Q: What does r²SCAN give for monoclinic CrCu2Cs2Te4 (space group C2/m, no. 12)?
A: The calculated band gap is 0.0 eV.

Task: estimate the vdW-DF-C09 result for the (010) surface of KCNS (space group Pbcm) (13.1 Å film).
Answer: electron affinity 1.7 eV

Task: estimate the rev-vdW-DF2 result for Sc5InN6 (space group Pmmm).
Answer: calculated widest gap in the density of states around EF 0.433 eV and calculated HOMO-LUMO energy gap ΔEHL 0.433 eV

Q: What does DD-r²SCANH give for a neutral Si vacancy (VSi) in monoclinic SnGeSi2O8 (space group P2/m, no. 10) (cell size N_atoms = 48) (remark: doubtful)?
A: The calculated widest gap in the density of states around EF is 3.362 eV.